At the PBE0-D3(BJ)//ωB97X-D3(BJ) level, the gas-phase dissociative electron attachment e⁻ + ZrCpF3 → ZrF3⁻ + Cp (remark: not checked against measurements) shows a thermodynamic threshold energy at 0 K of 3.19 eV. At the CCSD(T)//ωB97X-D3(BJ) level, the gas-phase dissociative ionization e⁻ + GaCl3(NH3) → GaCl2(NH3) + Cl⁺ + 2 e⁻ (remark: not checked against measurements) shows a thermodynamic threshold energy at 0 K of 17.43 eV.